{"compound": "ZnRu3V2", "space_group": "P4/mmm, No. 123", "method": "OFR2", "density of states within about 0.2 eV of the Fermi level [states/eV per atom]": 0.642}
{"compound": "InSeH", "space_group": "P-1", "system": "on the lattice of AuSeH", "method": "DFT (LDA)", "remark": "doubtful: it relaxed to a cell whose proportions differ from the given one's by over 8%", "density of states within about 0.2 eV of the Fermi level [states/eV per atom]": 0.349}
{"compound": "Tl2Ga2AlSb5", "space_group": "R3m", "method": "DFT-r2SCAN", "density of states within about 0.2 eV of the Fermi level [states/eV per atom]": 0.040}
{"compound": "MgZrIrCo", "space_group": "F-43m", "method": "MN15-L", "density of states within about 0.2 eV of the Fermi level [states/eV per atom]": 0.320, "mean Fermi velocity [10⁵ m/s]": 3.608}
{"compound": "SnCo3Ge2", "space_group": "P6/mmm", "method": "r2SCAN+SOC", "density of states within about 0.2 eV of the Fermi level [states/eV per atom]": 0.335}
{"compound": "TaB", "space_group": "Cmcm", "system": "+1.5% uniaxial strain along [001]", "method": "DFT-PBEsol", "density of states within about 0.2 eV of the Fermi level [states/eV per atom]": 0.205, "mean Fermi velocity [10⁵ m/s]": 6.561, "energy relative to the unstrained cell [meV/atom]": 3.752, "uniaxial stress, positive in tension [GPa]": 7.298}
{"compound": "ZrW2B2", "space_group": "I4/mmm", "method": "DFT-r2SCAN", "density of states within about 0.2 eV of the Fermi level [states/eV per atom]": 0.287, "Drude plasma energy (mean over directions) [eV]": 5.173, "Drude plasma energy (in the basal plane) [eV]": 5.357, "Drude plasma energy (along c) [eV]": 4.784, "resistivity times mean free path, ρλ (mean over directions) [10⁻¹⁶ Ω m²]": 13.80, "resistivity times mean free path, ρλ (in the basal plane) [10⁻¹⁶ Ω m²]": 12.53}
{"compound": "Ga2ZnCu3", "space_group": "P4/mmm, No. 123", "method": "DFT-PBEsol", "density of states within about 0.2 eV of the Fermi level [states/eV per atom]": 0.224, "Drude plasma energy (mean over directions) [eV]": 7.859, "Drude plasma energy (in the basal plane) [eV]": 8.196, "Drude plasma energy (along c) [eV]": 7.139, "resistivity times mean free path, ρλ (mean over directions) [10⁻¹⁶ Ω m²]": 9.984, "resistivity times mean free path, ρλ (in the basal plane) [10⁻¹⁶ Ω m²]": 9.121}